Computed values

HSE06 run on VMoTe4 [P-6m2], -4.5% axial strain along [1-100] at fixed cross-section finished: net magnetic moment μ = 0.17 Bohr magnetons per atom
LDA run on PtMnTe4 [P2/m] (remark: not the ground state) finished: net magnetic moment μ = 0.34 Bohr magnetons per atom
WC run on CrAu2O2 [P-3m1], -1% equibiaxial strain in (0001) (remark: doubtful: the k-mesh, or the interpolation on it, may be too coarse) finished: net magnetic moment μ = 0.54 Bohr magnetons per atom
PBEsol run on Fe2TaZr [P4/mmm] finished: net magnetic moment μ = 0.25 Bohr magnetons per atom
HSE06 run on Ru5Al2 [R-3m] finished: net magnetic moment μ = 0.82 Bohr magnetons per atom
PBEsol run on AgCo3La2Si4 [C222] finished: net magnetic moment μ = 0.21 Bohr magnetons per atom
LDA run on antiperovskite tetramanganese nitride [Pm-3m] finished: net magnetic moment μ = 1.87 Bohr magnetons per atom [measured: saturation moment per atom = 0.24 μB (net moment per unit cell of Mn4N)]
r2SCAN+rVV10 run on Rh2Mn [C2/m] (remark: not the ground state) finished: net magnetic moment μ = 1.18 Bohr magnetons per atom